Simulation summary

Formula & Space group & Method & Formation energy [eV atom⁻¹] \\
\hline
tetragonal BaMg30FeO32 & P4/mmm, tetragonal & r2SCAN+U & -2.91 \\
rhombohedral Ca2YSbO6 & R3, rhombohedral & r²SCAN & -2.92 \\